Computed values

HSE06 on r2SCAN geometries gives an O atom (of a hydroxyl; neighbours In at 2.10 Å (which has 5 O), In at 2.23 Å (5 O), In at 2.36 Å (6 O); H at 1.018 Å; 1.02 Å from the defect) at an O vacancy holding two H (charge +2; as one H on metal and a hydroxyl; the missing O was bonded to 2 In and 1 Zn; nearest metals Zn at 1.9 Å, In at 2.3 Å, In at 2.5 Å, Zn at 2.7 Å and In at 3.4 Å) in amorphous In-Zn oxide (In:Zn = 5:1) (remark: such values missed their lab check; a learned potential made the glass; the sign means little, as η is near 1) a ¹⁷O NMR quadrupolar coupling parameter C_Q of 3.56 MHz and an asymmetry parameter of the nuclear quadrupole interaction of 0.97.
r2SCAN on HSE06 geometries gives H_i–Si_Zr in monoclinic ZrO2 (charge 0, spin 1/2, about C1 symmetry, nucleus: O with 1 Si at 1.63 Å and 2 Zr at 2.13 to 2.24 Å, 1.63 Å from the atom with the most spin) (remark: this charge is never the stable one; in a test radical the isotropic part was over 25% off the all-electron value) an isotropic hyperfine parameter a for ¹⁷O of -46.9 MHz and an axial component of the ¹⁷O hyperfine tensor, (A∥ − A_iso)/2 of -8.67 MHz.